r2SCAN predicts that the Ca2Ti3O8(20-25) surface [R-3m] has a surface energy of 0.98 J/m2.

TASK predicts that Sc2GeSe4 [R-3m] has a computed excess of the least direct gap over the band gap in TASK of 0.16 eV.